Computed values

We ran SevenNet-l3i5+D3(BJ) (machine-learned potential) on SrCaBi2O6 in R3 and found that its formation energy is -2.0 eV atom⁻¹.
When MoInZn₂ in P4/mmm is calculated with r2SCAN, the volume per atom is 17 Å^3/atom.
When Zr2SiAsTe2 in P-4m2 (+2.25% biaxial strain in the (001) plane) is calculated with HSE06+D3(BJ) (remark: doubtful: it relaxed to a cell whose proportions differ from the given one's by over 8%; without LO-TO splitting), the highest phonon wavenumber at q = 0 (without LO–TO splitting) is 351 cm^-1.
When In₅GaAs₃PSb₂ in P1 is calculated with MACE-MPA-0+D3(BJ) (machine-learned potential), the Voigt–Reuss–Hill shear modulus is 20.85 GPa, the polycrystalline Young's modulus (Hill) is 55.60 GPa, the highest Γ-point phonon frequency of the simulation cell is 316.7 cm^-1, the mixing enthalpy with respect to C222 In₅GaP₄Sb₂ and C222 In₅GaAs₄Sb₂ is -3.459 meV atom⁻¹, the Poisson's ratio from the Hill-averaged bulk and shear moduli is 0.333 and the Vickers hardness predicted by an empirical model is 3.148 GPa.
When LiO (lithium peroxide) in P4₂/mnm (at 10 GPa) is calculated with HSE06, the lattice parameter a is 4.330 Å, the c lattice constant is 3.500 Å, the volumetric mass density is 2.322 g/cm³, the mean NN distance is 1.670 Å, the shortest O–neighbor distance in the first coordination shell is 1.486 Å and the maximum first-shell bond length around oxygen is 1.486 Å. Measurements on LiO (P63/mmc) at ambient pressure find a density of 2.297 g/cm³.
We ran PBEsol on In₂SnS in I-42d (+0.75% (001) biaxial strain) and found that its volume per atom is 31 Å^3/atom.
We ran MACE-MPA-0 (machine-learned potential) on Y₂AgP₂O in C2/m and found that its frequency of the lowest Γ-point optical mode (negative values denote imaginary frequencies) is 81.82 cm^-1.
We ran r²SCAN0 on AgGa₃As₂Se₂ in P-4m2 and found that its calculated bandgap is 1.8 eV.